| formula | symmetry | case | theory | remark | CBM effective mass [m₀] |
|---|---|---|---|---|---|
| GeO₂Sn | Imma, orthorhombic | - | SCAN | - | 0.36 |
| KSrHfBiO6 | F-43m | +1.5% biaxial strain in the (001) plane | r²SCAN | doubtful | 0.36 |